HSE06 on r2SCAN geometries gives a Ga atom (bonded to 4 O at 1.82 to 1.90 Å) in amorphous 1:3:2 indium-gallium-zinc oxide (quenched structure 7, no defects) (remark: such values missed their lab check; a learned potential made the glass) a C_Q(⁷¹Ga) of 17.7 MHz.
HSE06 on r2SCAN geometries gives a Ga atom (bonded to 4 O; to 5 O without the defect; 2.09 Å from the defect) at an O vacancy (charge 0; the missing O was bonded to 1 In, 2 Ga and 1 Zn; nearest metals Ga at 1.6 Å, In at 1.7 Å, Ga at 2.1 Å, Zn at 2.5 Å and Zn at 3.6 Å) in amorphous In-Ga-Zn oxide (In:Ga:Zn = 1:2:1) (remark: such values missed their lab check; a learned potential made the glass) a C_Q(⁷¹Ga) of 23.9 MHz.
LAK on r2SCAN geometries predicts that a Ga atom (bonded to 5 O; 3.86 Å from the defect) at interstitial H (charge -1; as a hydroxyl; nearest metals Ga at 2.3 Å, Zn at 2.4 Å, Ga at 2.5 Å, Ga at 2.6 Å and Ga at 2.7 Å) in amorphous Ga-Zn mixed oxide with a molar Ga-to-Zn ratio of 5:1 (remark: such values missed their lab check; a learned potential made the glass; metals trap two of the electrons, and in HSE06 such forms are almost never as stable as charge +1; includes a lasting rearrangement of the glass) has a C_Q(⁷¹Ga) of 16.3 MHz.
r2SCAN predicts that a Ga atom (bonded to 5 O at 1.84 to 2.20 Å) in amorphous In-Ga mixed oxide with a molar In-to-Ga ratio of 1:1 (quenched structure 3, no defects) (remark: such values missed their lab check; a learned potential made the glass) has a C_Q(⁷¹Ga) of -18.6 MHz and an asymmetry parameter η of the electric field gradient tensor of 0.43.